NiAs-type ScTe in #194 by phonons alone in r2SCAN, at 300 K => mean free path of electrons at 300 K in r2SCAN 4.8 nm
BaPdP in #187 by phonons alone in r2SCAN, at 300 K => mean free path of electrons at 300 K in r2SCAN 6.1 nm